Bi1 Cl1 I2 Zn3 (Pm) | DFT-r2SCAN | hole mass (harmonic mean over directions): 0.141 m_e
La1 Mn1 Nb1 O6 (P312) | DFT-r2SCAN | hole mass (harmonic mean over directions): 1.962 m_e | largest spin moment on one atom: 2.640 μB
Mg1 Pb2 Se4 Sn1 (C2/m) | DFT-PBEsol (remark: doubtful: the gap is so narrow that the bands may be inverted) | hole mass (harmonic mean over directions): 0.145 m_e
Al2 As4 Sn1 Zn1 (I4̄2m) | DFT-r2SCAN | hole mass (harmonic mean over directions): 0.179 m_e
Ga1 Na1 S2 (P3̄m1) | DFT-r2SCAN | hole mass (harmonic mean over directions): 0.585 m_e
Ir1 Rh3 Sb4 Ti4 (P4̄3m) | DFT-r2SCAN | hole mass (harmonic mean over directions): 0.623 m_e | shear modulus (Hill average): 64.51 GPa | Young's modulus (Hill average): 170.5 GPa | highest zone-centre vibration of the computed cell: 278.1 cm⁻¹ | energy of mixing from TiRhSb and TiIrSb in the F-43m structure: 0.373 meV/atom | Poisson's ratio (Hill average): 0.321
RbKPb2S3 (Cm) | WC | hole mass (harmonic mean over directions): 0.494 m_e
GaAlB2N4 (Amm2) | OFR2 | hole mass (harmonic mean over directions): 0.607 m_e